When MgZr2Ti (P4/mmm) is calculated with HISS, the theoretical energy band gap is 0.0 eV.

We ran HSEsol on rhombohedral Eu₂PBr(101̄0) (R3̄m) (slab thickness = 3.6 Å) and found that its theoretical energy band gap is 0.0 eV.

When ScGeSe (P4/nmm) is calculated with HSE06 hybrid DFT, the theoretical energy band gap is 0.0 eV.

We ran HSEsol on a (100) film of HfZrCoAs (around 10 Å in thickness, indices relative to the ordered structure's axes, outermost As exchanged for P) and found that its theoretical energy band gap is 0.0 eV.